Simulation summary

When gaseous WF5(OiPr) (name: pentafluoro(isopropoxo)tungsten) is calculated with G0W0@ωB97X-D3(BJ)//ωB97X-D3(BJ) (remark: not checked against measurements), the electron binding energy of occupied level 1, numbered downward from the highest with degenerate levels taken together is 12.5 eV, the electron binding energy of occupied level 2, numbered downward from the highest with degenerate levels taken together is 14.0 eV, the electron binding energy of occupied level 3, numbered downward from the highest with degenerate levels taken together is 14.1 eV, the electron binding energy of occupied level 4, numbered downward from the highest with degenerate levels taken together is 14.5 eV, the electron binding energy of occupied level 5, numbered downward from the highest with degenerate levels taken together is 14.5 eV and the electron binding energy of occupied level 6, numbered downward from the highest with degenerate levels taken together is 14.6 eV.
When gaseous Si(NEtMe)(OMe)3 (name: (ethylmethylamino)trimethoxysilane) is calculated with G0W0@ωB97X-D3(BJ)//ωB97X-D3(BJ), the electron binding energy of occupied level 1, numbered downward from the highest with degenerate levels taken together is 8.7 eV, the electron binding energy of occupied level 2, numbered downward from the highest with degenerate levels taken together is 10.7 eV, the electron binding energy of occupied level 3, numbered downward from the highest with degenerate levels taken together is 11.2 eV, the electron binding energy of occupied level 4, numbered downward from the highest with degenerate levels taken together is 11.5 eV, the electron binding energy of occupied level 5, numbered downward from the highest with degenerate levels taken together is 11.7 eV and the electron binding energy of occupied level 6, numbered downward from the highest with degenerate levels taken together is 12.0 eV.
We ran G0W0@ωB97X-D3(BJ)//ωB97X-D3(BJ) on gaseous AlBr3 (name: aluminium tribromide) and found that its electron binding energy of occupied level 1, numbered downward from the highest with degenerate levels taken together is 11.0 eV.
We ran G0W0@ωB97X-D3(BJ)//ωB97X-D3(BJ) on gaseous InBrI (name: bromoiodoindium) (remark: not checked against measurements) and found that its electron binding energy of occupied level 1, numbered downward from the highest with degenerate levels taken together is 8.5 eV, its electron binding energy of occupied level 2, numbered downward from the highest with degenerate levels taken together is 10.0 eV, its electron binding energy of occupied level 3, numbered downward from the highest with degenerate levels taken together is 10.8 eV, its electron binding energy of occupied level 4, numbered downward from the highest with degenerate levels taken together is 10.9 eV, its electron binding energy of occupied level 5, numbered downward from the highest with degenerate levels taken together is 11.6 eV and its electron binding energy of occupied level 6, numbered downward from the highest with degenerate levels taken together is 13.4 eV.
When gaseous SnH(NMe2)2 (name: bis(dimethylamido)hydridotin) is calculated with G0W0@ωB97X-D3(BJ)//ωB97X-D3(BJ) (remark: not checked against measurements), the electron binding energy of occupied level 1, numbered downward from the highest with degenerate levels taken together is 7.2 eV, the electron binding energy of occupied level 2, numbered downward from the highest with degenerate levels taken together is 7.8 eV, the electron binding energy of occupied level 3, numbered downward from the highest with degenerate levels taken together is 8.4 eV, the electron binding energy of occupied level 4, numbered downward from the highest with degenerate levels taken together is 8.6 eV, the electron binding energy of occupied level 5, numbered downward from the highest with degenerate levels taken together is 9.4 eV and the electron binding energy of occupied level 6, numbered downward from the highest with degenerate levels taken together is 11.0 eV.
We ran G0W0@ωB97X-D3(BJ)//ωB97X-D3(BJ) on gaseous HfS2 (name: hafnium disulfide) (remark: not checked against measurements) and found that its electron binding energy of occupied level 1, numbered downward from the highest with degenerate levels taken together is 8.5 eV, its electron binding energy of occupied level 2, numbered downward from the highest with degenerate levels taken together is 9.3 eV, its electron binding energy of occupied level 3, numbered downward from the highest with degenerate levels taken together is 9.6 eV, its electron binding energy of occupied level 4, numbered downward from the highest with degenerate levels taken together is 9.8 eV, its electron binding energy of occupied level 5, numbered downward from the highest with degenerate levels taken together is 10.5 eV and its electron binding energy of occupied level 6, numbered downward from the highest with degenerate levels taken together is 19.4 eV.
When gaseous NbF2Cl2 (name: dichlorodifluoroniobium) is calculated with G0W0@ωB97X-D3(BJ)//ωB97X-D3(BJ) (remark: not checked against measurements), the electron binding energy of occupied level 1, numbered downward from the highest with degenerate levels taken together is 8.5 eV, the electron binding energy of occupied level 2, numbered downward from the highest with degenerate levels taken together is 12.1 eV, the electron binding energy of occupied level 3, numbered downward from the highest with degenerate levels taken together is 12.5 eV, the electron binding energy of occupied level 4, numbered downward from the highest with degenerate levels taken together is 12.5 eV, the electron binding energy of occupied level 5, numbered downward from the highest with degenerate levels taken together is 12.9 eV and the electron binding energy of occupied level 6, numbered downward from the highest with degenerate levels taken together is 13.3 eV.
When gaseous PbH4 (name: lead tetrahydride) is calculated with G0W0@ωB97X-D3(BJ)//ωB97X-D3(BJ), the electron binding energy of occupied level 1, numbered downward from the highest with degenerate levels taken together is 11.6 eV.
When gaseous Bi(OH) (name: hydroxobismuth) is calculated with G0W0@ωB97X-D3(BJ)//ωB97X-D3(BJ) (remark: not checked against measurements), the electron binding energy of occupied level 1, numbered downward from the highest with degenerate levels taken together is 8.0 eV, the electron binding energy of occupied level 2, numbered downward from the highest with degenerate levels taken together is 8.3 eV, the electron binding energy of occupied level 3, numbered downward from the highest with degenerate levels taken together is 11.1 eV, the electron binding energy of occupied level 4, numbered downward from the highest with degenerate levels taken together is 11.3 eV, the electron binding energy of occupied level 5, numbered downward from the highest with degenerate levels taken together is 11.8 eV and the electron binding energy of occupied level 6, numbered downward from the highest with degenerate levels taken together is 14.7 eV.
When gaseous Rh(iPr-amd)(CO) (name: carbonyl(N,N'-diisopropylacetamidinato)rhodium) is calculated with G0W0@ωB97X-D3(BJ)//ωB97X-D3(BJ) (remark: not checked against measurements), the electron binding energy of occupied level 1, numbered downward from the highest with degenerate levels taken together is 7.1 eV, the electron binding energy of occupied level 2, numbered downward from the highest with degenerate levels taken together is 7.1 eV, the electron binding energy of occupied level 3, numbered downward from the highest with degenerate levels taken together is 7.9 eV, the electron binding energy of occupied level 4, numbered downward from the highest with degenerate levels taken together is 8.8 eV, the electron binding energy of occupied level 5, numbered downward from the highest with degenerate levels taken together is 8.9 eV and the electron binding energy of occupied level 6, numbered downward from the highest with degenerate levels taken together is 10.2 eV.
We ran G0W0@ωB97X-D3(BJ)//ωB97X-D3(BJ) on gaseous GaH(NH2) (name: amidohydridogallium) (remark: not checked against measurements) and found that its electron binding energy of occupied level 1, numbered downward from the highest with degenerate levels taken together is 8.0 eV, its electron binding energy of occupied level 2, numbered downward from the highest with degenerate levels taken together is 9.9 eV, its electron binding energy of occupied level 3, numbered downward from the highest with degenerate levels taken together is 11.6 eV, its electron binding energy of occupied level 4, numbered downward from the highest with degenerate levels taken together is 12.3 eV, its electron binding energy of occupied level 5, numbered downward from the highest with degenerate levels taken together is 15.0 eV and its electron binding energy of occupied level 6, numbered downward from the highest with degenerate levels taken together is 15.5 eV.
We ran G0W0@ωB97X-D3(BJ)//ωB97X-D3(BJ) on gaseous GaMe(CF3) (name: methyl(trifluoromethyl)gallium) (remark: not checked against measurements) and found that its electron binding energy of occupied level 1, numbered downward from the highest with degenerate levels taken together is 8.3 eV, its electron binding energy of occupied level 2, numbered downward from the highest with degenerate levels taken together is 10.5 eV, its electron binding energy of occupied level 3, numbered downward from the highest with degenerate levels taken together is 11.0 eV, its electron binding energy of occupied level 4, numbered downward from the highest with degenerate levels taken together is 13.5 eV, its electron binding energy of occupied level 5, numbered downward from the highest with degenerate levels taken together is 14.2 eV and its electron binding energy of occupied level 6, numbered downward from the highest with degenerate levels taken together is 14.6 eV.
When gaseous NH2 (name: amino radical) is calculated with G0W0@ωB97X-D3(BJ)//ωB97X-D3(BJ) (remark: not checked against measurements), the electron binding energy of occupied level 1, numbered downward from the highest with degenerate levels taken together is 12.1 eV, the electron binding energy of occupied level 2, numbered downward from the highest with degenerate levels taken together is 12.6 eV, the electron binding energy of occupied level 3, numbered downward from the highest with degenerate levels taken together is 13.0 eV, the electron binding energy of occupied level 4, numbered downward from the highest with degenerate levels taken together is 16.7 eV, the electron binding energy of occupied level 5, numbered downward from the highest with degenerate levels taken together is 17.2 eV and the electron binding energy of occupied level 6, numbered downward from the highest with degenerate levels taken together is 26.5 eV.
When gaseous PH2(SiH3) (name: (silyl)phosphine) is calculated with G0W0@ωB97X-D3(BJ)//ωB97X-D3(BJ), the electron binding energy of occupied level 1, numbered downward from the highest with degenerate levels taken together is 10.0 eV, the electron binding energy of occupied level 2, numbered downward from the highest with degenerate levels taken together is 11.8 eV, the electron binding energy of occupied level 3, numbered downward from the highest with degenerate levels taken together is 12.6 eV, the electron binding energy of occupied level 4, numbered downward from the highest with degenerate levels taken together is 13.1 eV, the electron binding energy of occupied level 5, numbered downward from the highest with degenerate levels taken together is 14.0 eV and the electron binding energy of occupied level 6, numbered downward from the highest with degenerate levels taken together is 17.7 eV.
We ran G0W0@ωB97X-D3(BJ)//ωB97X-D3(BJ) on gaseous Cr(acac)2 (name: bis(acetylacetonato)chromium) (remark: not checked against measurements) and found that its electron binding energy of occupied level 1, numbered downward from the highest with degenerate levels taken together is 7.6 eV, its electron binding energy of occupied level 2, numbered downward from the highest with degenerate levels taken together is 8.0 eV, its electron binding energy of occupied level 3, numbered downward from the highest with degenerate levels taken together is 8.2 eV, its electron binding energy of occupied level 4, numbered downward from the highest with degenerate levels taken together is 8.4 eV, its electron binding energy of occupied level 5, numbered downward from the highest with degenerate levels taken together is 8.6 eV and its electron binding energy of occupied level 6, numbered downward from the highest with degenerate levels taken together is 9.2 eV.
We ran G0W0@ωB97X-D3(BJ)//ωB97X-D3(BJ) on gaseous In(AsH3) (name: (arsine)indium) (remark: not checked against measurements) and found that its electron binding energy of occupied level 1, numbered downward from the highest with degenerate levels taken together is 5.2 eV, its electron binding energy of occupied level 2, numbered downward from the highest with degenerate levels taken together is 9.0 eV, its electron binding energy of occupied level 3, numbered downward from the highest with degenerate levels taken together is 9.4 eV, its electron binding energy of occupied level 4, numbered downward from the highest with degenerate levels taken together is 11.9 eV, its electron binding energy of occupied level 5, numbered downward from the highest with degenerate levels taken together is 12.3 eV and its electron binding energy of occupied level 6, numbered downward from the highest with degenerate levels taken together is 13.5 eV.
When gaseous Ga(iPr)3 (name: triisopropylgallium) is calculated with G0W0@ωB97X-D3(BJ)//ωB97X-D3(BJ), the electron binding energy of occupied level 1, numbered downward from the highest with degenerate levels taken together is 8.6 eV.
When gaseous GaMe2(CH2SiMe3) (name: dimethyl(trimethylsilylmethyl)gallium) is calculated with G0W0@ωB97X-D3(BJ)//ωB97X-D3(BJ), the electron binding energy of occupied level 1, numbered downward from the highest with degenerate levels taken together is 9.3 eV.
When gaseous ZrCl3(StBu) (name: (tert-butanethiolato)trichlorozirconium) is calculated with G0W0@ωB97X-D3(BJ)//ωB97X-D3(BJ) (remark: not checked against measurements), the electron binding energy of occupied level 1, numbered downward from the highest with degenerate levels taken together is 9.6 eV, the electron binding energy of occupied level 2, numbered downward from the highest with degenerate levels taken together is 10.4 eV, the electron binding energy of occupied level 3, numbered downward from the highest with degenerate levels taken together is 11.7 eV, the electron binding energy of occupied level 4, numbered downward from the highest with degenerate levels taken together is 11.8 eV, the electron binding energy of occupied level 5, numbered downward from the highest with degenerate levels taken together is 12.0 eV and the electron binding energy of occupied level 6, numbered downward from the highest with degenerate levels taken together is 12.3 eV.
When gaseous SiMe3I (name: iodotrimethylsilane) is calculated with G0W0@ωB97X-D3(BJ)//ωB97X-D3(BJ), the electron binding energy of occupied level 1, numbered downward from the highest with degenerate levels taken together is 9.5 eV, the electron binding energy of occupied level 2, numbered downward from the highest with degenerate levels taken together is 10.9 eV, the electron binding energy of occupied level 3, numbered downward from the highest with degenerate levels taken together is 11.6 eV, the electron binding energy of occupied level 4, numbered downward from the highest with degenerate levels taken together is 13.9 eV, the electron binding energy of occupied level 5, numbered downward from the highest with degenerate levels taken together is 14.3 eV and the electron binding energy of occupied level 6, numbered downward from the highest with degenerate levels taken together is 14.8 eV.
We ran G0W0@ωB97X-D3(BJ)//ωB97X-D3(BJ) on gaseous GaMe2Ph (name: dimethyl(phenyl)gallium) and found that its electron binding energy of occupied level 1, numbered downward from the highest with degenerate levels taken together is 9.1 eV.
We ran G0W0@ωB97X-D3(BJ)//ωB97X-D3(BJ) on gaseous SnHMe2 (name: hydridodimethyltin) (remark: not checked against measurements) and found that its electron binding energy of occupied level 1, numbered downward from the highest with degenerate levels taken together is 7.8 eV, its electron binding energy of occupied level 2, numbered downward from the highest with degenerate levels taken together is 10.1 eV, its electron binding energy of occupied level 3, numbered downward from the highest with degenerate levels taken together is 10.4 eV, its electron binding energy of occupied level 4, numbered downward from the highest with degenerate levels taken together is 10.6 eV, its electron binding energy of occupied level 5, numbered downward from the highest with degenerate levels taken together is 11.0 eV and its electron binding energy of occupied level 6, numbered downward from the highest with degenerate levels taken together is 14.1 eV.
When gaseous SrI2 (name: strontium diiodide) is calculated with G0W0@ωB97X-D3(BJ)//ωB97X-D3(BJ), the electron binding energy of occupied level 1, numbered downward from the highest with degenerate levels taken together is 9.4 eV.
When gaseous BF3(NH3) (name: amminetrifluoroboron) is calculated with G0W0@ωB97X-D3(BJ)//ωB97X-D3(BJ), the electron binding energy of occupied level 1, numbered downward from the highest with degenerate levels taken together is 13.8 eV, the electron binding energy of occupied level 2, numbered downward from the highest with degenerate levels taken together is 13.9 eV, the electron binding energy of occupied level 3, numbered downward from the highest with degenerate levels taken together is 14.4 eV, the electron binding energy of occupied level 4, numbered downward from the highest with degenerate levels taken together is 15.1 eV, the electron binding energy of occupied level 5, numbered downward from the highest with degenerate levels taken together is 17.5 eV and the electron binding energy of occupied level 6, numbered downward from the highest with degenerate levels taken together is 17.8 eV.